{"formula": "elementary step cyclo[C(CC)CCHCHCHCH]* + O* -> cyclo[C(CC)CCCHCHCH]* + OH* on the Ru(10-15) surface", "xc": "r2SCAN+rVV10//rev-vdW-DF2", "remark": "not checked against measurements", "reaction energy for separately adsorbed reactants and products [eV]": 0.44}
{"formula": "otherwise H-covered Si(001)-2×1, with one As atom in the nearest like top site that isn't bonded to the site", "case": "reaction Cl* + H* → HCl(g) (recombinative desorption) at neighbouring atoms of two dimers in one row (Si-Cl and Si-H), no H on As, 2.36 nm² cell", "xc": "HSE06-D3(BJ)//r2SCAN+rVV10", "remark": "not checked against measurements", "reaction energy with products at infinite separation [eV]": 3.14, "ΔE_rxn (adsorbed products, before desorption) [eV]": 2.89, "desorption energy E_des (gaseous product) [eV]": 0.25}
{"formula": "methylated amorphous SiO2 with 2.8 Si-CH3/nm² and 1.4 OH/nm² (model of SiOCH)", "case": "reaction O-[C4H12NSi]* + RuCp2 → O-Ru(C5H5)* + [C4H12NSi]C5H5 (RuCp2 = bis(cyclopentadienyl)ruthenium) at a full inhibitor layer of bis(dimethylamino)dimethylsilane (bound by SiMe2(NMe2)2 + H* → SiC4H12N* + C2H7N; 0.7 per nm²), cell footprint 1.45 nm²", "xc": "HSE06-D3(BJ)//r2SCAN+rVV10", "remark": "not checked against measurements; one patch of a glass that a learned potential made; the slab may have a lower form", "E(adsorbed products) − E(separated reactants) [eV]": 2.48, "overall reaction energy, separated reactants to separated products [eV]": 3.72}
{"formula": "splitting of CH2NCH* into CH2* and HCN* on the (010) face of NiSi terminated by nickel and silicon (b the shortest axis, c the longest)", "xc": "rev-vdW-DF2", "remark": "not checked against measurements", "reaction energy for separately adsorbed reactants and products [eV]": -0.22}